crystal, space group, functional, states at the Fermi level [per eV per atom]
ZnGa6Sn, "P4/mmm, #123", r2SCAN meta-GGA, 0.42